{"formula": "Pb5SnS2Te4", "sg": "Pm", "case": "Na_Pb defect (site 3 of 5), substituted fraction x = 1/10", "xc": "DFT (r2SCAN)", "substitutional energy [eV]": -0.66}
{"formula": "theta-Al2O3", "case": "Ge_O defect (site 2 of 3), substituted fraction x = 1/36", "xc": "r2SCAN+D3(BJ)-ATM", "substitutional energy [eV]": 12.73}
{"formula": "NbS", "sg": "P-3m1", "case": "Mo_Nb defect, substituted fraction x = 1/18", "xc": "SevenNet-l3i5 (machine-learned potential)", "substitutional energy [eV]": 1.14}
{"formula": "Zr3PtPd2Al3", "sg": "P31m", "case": "Cu_Pd defect, substituted fraction x = 1/6", "xc": "MACE-MPA-0 (machine-learned potential)", "substitutional energy [eV]": 0.98}
{"formula": "tetragonal MnN", "case": "Co_Mn defect, substituted fraction x = 1/16", "xc": "SevenNet-l3i5 (machine-learned potential)", "remark": "doubtful", "substitutional energy [eV]": 1.32}
{"formula": "TlBr2I", "sg": "P63/mmc", "case": "Cl_I defect, substituted fraction x = 1/8", "xc": "DFT (r2SCAN)", "substitutional energy [eV]": 0.34}
{"formula": "TaPd6Te", "sg": "P4/mmm", "case": "Fe substituting for Pd (next to 8 Pd and 4 Ta), 1 in 24", "xc": "DFT (r2SCAN)", "substitutional energy [eV]": 0.72}
{"formula": "InGa2Al5As8", "sg": "Cm", "case": "Zn_Al defect (site 1 of 5), substituted fraction x = 1/10", "xc": "hybrid DFT (HSE06)", "remark": "doubtful: it includes the strain energy of another functional's geometry", "substitutional energy [eV]": 1.49}
{"formula": "SrGaAlS4", "sg": "P4/nbm", "case": "Hg substituting for Al, 1 in 4", "xc": "DFT (LDA)", "remark": "doubtful: it includes the strain energy of another functional's geometry", "substitutional energy [eV]": 4.22}
{"formula": "WCo", "sg": "P63/mmc", "case": "Al_Co defect, substituted fraction x = 1/18", "xc": "rev-vdW-DF2", "remark": "doubtful: it includes the strain energy of another functional's geometry", "substitutional energy [eV]": -0.10}
{"formula": "Cs3RbK2Bi2", "sg": "P3m1", "case": "Ba_Rb defect, substituted fraction x = 1/4", "xc": "rev-vdW-DF2", "remark": "doubtful: it includes the strain energy of another functional's geometry", "substitutional energy [eV]": -0.17}
{"formula": "Ag2CuAsS4", "sg": "I-4", "case": "Hg_Ag defect (site 1 of 2), substituted fraction x = 1/8", "xc": "hybrid DFT (HSE06)", "remark": "doubtful: it includes the strain energy of another functional's geometry", "substitutional energy [eV]": 1.27}
{"formula": "chalcopyrite AgAlS2", "sg": "I-42d", "case": "Hg_Ag defect, substituted fraction x = 1/8", "xc": "r2SCAN+SOC", "remark": "doubtful: it includes the strain energy of another functional's geometry", "substitutional energy [eV]": 1.44}
{"formula": "IrO2", "sg": "Pa-3", "case": "P substituting for O, 1 in 16", "xc": "DFT (r2SCAN)", "substitutional energy [eV]": 1.67}
{"formula": "ScTiNi", "sg": "P-62m", "case": "Hf_Ti defect, substituted fraction x = 1/9", "xc": "DFT (PBEsol)", "substitutional energy [eV]": 0.09}
{"formula": "VCrIr6", "sg": "P-6m2", "case": "Pd substituting for Ir (site 2 of 2), 1 in 18", "xc": "vdW-DF-C09", "remark": "doubtful: it includes the strain energy of another functional's geometry", "substitutional energy [eV]": 0.69}
{"formula": "Ca3AuAl3Ge2", "sg": "P31m", "case": "Pb_Al defect, substituted fraction x = 1/9", "xc": "r2SCAN+SOC", "remark": "doubtful: it includes the strain energy of another functional's geometry", "substitutional energy [eV]": 0.89}
{"formula": "Sc4AgZn2In", "sg": "R-3m", "case": "Ga_Zn defect, substituted fraction x = 1/8", "xc": "TM", "remark": "doubtful: it includes the strain energy of another functional's geometry", "substitutional energy [eV]": -0.63}
{"formula": "Co2Pd3Ni3", "sg": "Cm", "case": "Pt_Pd defect (next to 2 Co, 5 Ni and 5 Pd), substituted fraction x = 1/9", "xc": "r2SCAN+rVV10", "remark": "doubtful: it includes the strain energy of another functional's geometry", "substitutional energy [eV]": -0.29}
{"formula": "Sc3Zr", "sg": "P-6m2", "case": "Na substituting for Zr, 1 in 9", "xc": "DFT (r2SCAN)", "substitutional energy [eV]": 1.45}
{"formula": "Cu2ZnSnS4", "sg": "I-4", "case": "Bi_Zn defect, substituted fraction x = 1/4", "xc": "r2SCAN+rVV10+SOC", "remark": "doubtful: it includes the strain energy of another functional's geometry", "substitutional energy [eV]": 3.31}
{"formula": "Ga4AlAs5", "sg": "I-4", "case": "Pb_Al defect, substituted fraction x = 1/4", "xc": "PET-OMat-S+D3(BJ) (machine-learned potential)", "substitutional energy [eV]": 1.73}
{"formula": "TiIrGe", "sg": "P-62c", "case": "Sb_Ge defect, substituted fraction x = 1/12", "xc": "hybrid DFT (HSE06)", "substitutional energy [eV]": 0.52}
{"formula": "Nb3Ir", "sg": "Pm-3n", "case": "Cd_Nb defect, substituted fraction x = 1/24", "xc": "rev-vdW-DF2", "remark": "doubtful: it includes the strain energy of another functional's geometry", "substitutional energy [eV]": 1.45}